Computed values

* MnP-type ZrTe, (110) surface, 5.0 Å film: r2SCAN work function φ 3.93 eV
* NiBiAsO5 (#2): TM computed largest gap near EF 1.830 eV, computed gap between the highest occupied and lowest unoccupied levels 1.830 eV
* Sn3Si3N8 (Pm): r2SCAN atomic volume 13.3 Å^3/atom
* molybdenum phosphide (Mo3P) (#5), S_P, 1 in 8: HSE06 (remark: doubtful: it includes the strain energy of another functional's geometry) energy of substitution 1.20 eV
* V8W5 (R-3m), neutral W vacancy (15-fold site), 52-atom cell, V-rich: PBEsol defect formation energy 5.14 eV
* Mg2Ga intermetallic (#159), Cd_Ga (site 1 of 2), 1 in 18: HSE06 density of states within about 0.4 eV of the Fermi energy 0.291 states/eV per atom
* Ba2Sr6Au (Fm-3m), (111) surface, 14.1 Å film: HSE06 computed Eg 0.00 eV
* Ga2S2Te (#109), Ag_Ga, 1 in 12: PET-OMat-S (machine-learned potential) energy of substitution 2.13 eV